With r²SCAN+rVV10, we obtain for InNi2Ba2 (C2/m) a closest Ni–In contact distance of 2.59 angstrom and a closest Ba–Ni contact distance of 2.91 angstrom.